Calculated properties

| Crystal | Symmetry | System | Functional | Remark | ²⁷Al nuclear quadrupole coupling constant (NQCC) [MHz] |
|---|---|---|---|---|---|
| alpha-Al$_2$O$_3$ | R$\bar{3}$c | O$_{\mathrm{i}}$–Hf$_{\mathrm{Al}}$ pair, charge 0, spin 1/2, about C1 symmetry, nucleus: Al with 7 O at 1.88 to 2.12 Å, 1.98 Å from the atom with the most spin | DD-PBE0 on HSE06 geometries | this charge is never the stable one; the sign means little, as η is near 1 | -2.34 |